We ran r2SCAN on an O atom (bonded to 2 In, 1 Ga and 1 Zn; 2.90 Å from the defect) at an O vacancy (charge +2; the missing O was bonded to 2 Ga and 1 Zn; nearest metals Zn at 1.9 Å, Ga at 2.1 Å, Ga at 2.7 Å, In at 3.6 Å and Ga at 3.8 Å) in amorphous InGaZnO4 (remark: not checked against measurements; a learned potential made the glass; includes a lasting rearrangement of the glass; without the cell's charged background, about 0.2 eV higher per unit of positive charge; with the core hole its sign may differ) and found that its initial-state O 1s binding energy relative to the average for oxygen in the defect-free film is 0.07 eV and its initial-state chemical shift of the O 1s XPS binding energy from the same atom's defect-free value is -0.17 eV.
We ran transition-state theory on ωB97M-V//r²SCAN+rVV10 with a CCSD(T) cluster correction on the reaction O-Si(nPr)(OMe)2* + H → O-Si(nPr)(OMe)* + MeOH (ligand's removal by a hydrogen atom; following O-H* + Si(nPr)(OMe)3 → O-Si(nPr)(OMe)2* + MeOH; the grafted Si is bonded to one O of the surface) on α-cristobalite SiO2(101) surface with a single-silanol density of 4.9 nm⁻² (in-plane supercell area 1.63 nm²) (remark: not checked against measurements) and found that its log10 of the gas-surface reaction rate in s⁻¹ per free site at a reactant gas pressure of 1 Torr and 100 °C is -18.8, its log10 of the gas-surface reaction rate in s⁻¹ per free site at a reactant gas pressure of 1 Torr and 200 °C is -13.8, its log10 of the gas-surface reaction rate in s⁻¹ per free site at a reactant gas pressure of 1 Torr and 300 °C is -10.5 and its log10 of the gas-surface reaction rate in s⁻¹ per free site at a reactant gas pressure of 1 Torr and 400 °C is -8.2.